Calculated properties

| Crystal | Symmetry | Method | Remark | Formation energy [eV/atom] |
|---|---|---|---|---|
| Mg<sub>6</sub>BeTe<sub>7</sub> | R3 | PET-OMAD-S (machine-learned potential) | - | -0.7 |
| SnNbS<sub>2</sub>Se<sub>2</sub> | P-3m1 | r2SCAN+D3(BJ) | - | -0.8 |
| TiBaP<sub>2</sub> | R-3m | RPA@r2SCAN | - | -1.0 |
| cubic ErO6Pb2Sb | Fm-3m | MACE-MPA-0 (machine-learned potential) | - | -2.0 |
| BaSrCo4O8 | P-31m | PBEsol | not the ground state; doubtful | -1.5 |
| Cu<sub>4</sub>Ta<sub>3</sub> | I4/mmm | MACE-MPA-0 (machine-learned potential) | - | 0.1 |
| CoHf<sub>8</sub> | I4/mmm | r²SCAN | - | 0.1 |
| YPd2Zn | Pmma | PBEsol | - | -0.7 |